First-principles data

α-cristobalite SiO2(101) with 4.9 single silanols per nm², reaction O-SiH(NMe2)2* + NH3 → O-SiH(NH2)(NMe2)* + HNMe2 (co-reactant's ligand exchange; following O-H* + SiH(NMe2)3 → O-SiH(NMe2)2* + HNMe2; the grafted Si is bonded to one O of the surface), 1.63 nm² cell by ωB97M-V//r2SCAN+rVV10 (remark: not checked against measurements) => reactant adsorption energy (negative if bound) -0.65 eV, energy of the separated products relative to the separated reactants 0.23 eV, reaction energy for the lowest-energy site found, between separated reactants and separated products -0.09 eV, ΔE$_{rxn}$ from the separated reactants to the adsorbed products, prior to desorption -0.51 eV, desorption energy of the volatile product 0.74 eV
otherwise Cl-covered Si(001)-2×1, reaction H2O(g) → OH* + H* (dissociative adsorption) at the two atoms of one dimer (bare Si and bare Si), 2.36 nm² cell by r2SCAN+rVV10 (remark: not checked against measurements) => E$_{ads}$ before reaction (negative = bound) -1.22 eV, E$_{rxn}$ of the product vs. separated reactants -2.94 eV
H:Si$_{0.5}$Ge$_{0.5}$(100)-2×1 (two H per dimer, one on each atom), reaction Si-H* + SiH3(NiPr2) → Si-SiH3* + HNiPr2 (ligand exchange on a hydrogen-ended surface), 1.22 nm² surface cell by HSE06-D3(BJ)//r2SCAN+rVV10 (remark: not checked against measurements; one random arrangement of the alloy) => reactant adsorption energy (negative if bound) -0.60 eV, energy of the separated products relative to the separated reactants -0.19 eV
2×1-reconstructed clean Ge(001), reaction Si3H8(g) → Si2H5* + SiH3* (dissociative adsorption; the two halves go to facing atoms of two dimer rows) at whichever two nearby dimer atoms give the lowest path (bare Ge and bare Ge), 2.56 nm² surface cell by rev-vdW-DF2//r2SCAN+rVV10 (remark: not checked against measurements) => reactant adsorption energy (negative if bound) -0.61 eV, reaction energy with the separated reactants as the zero of energy, to the product -1.32 eV, ΔE$_{rxn}$ from the separated reactants to the product, at the most favourable site found -1.77 eV
stepped 4H-SiC(0001) surface with bilayer steps, H-terminated except at the reaction site, reaction Si2H6(g) → SiH3* + SiH3* (dissociative adsorption; SiH3 goes to the C atom and SiH3 to the Si atom) at an atom of a step's edge and a top atom bonded to it (bare C and bare Si), 2.62 nm² surface cell by HSE06-D3(BJ)//r2SCAN+rVV10 (remark: not checked against measurements) => reactant adsorption energy (negative if bound) -0.90 eV, reaction energy with the separated reactants as the zero of energy, to the product -2.95 eV
β-Si$_3$N$_4$(0001) surface with 6.0 NH$_2$/nm² and 6.0 NH/nm², reaction N-H* + SiH2Cl2 → N-SiHCl2* + H2 (first ligand exchange), 1.50 nm² supercell by rev-vdW-DF2//r2SCAN+rVV10 (remark: not checked against measurements) => E$_{ads}$ before reaction (negative = bound) -0.50 eV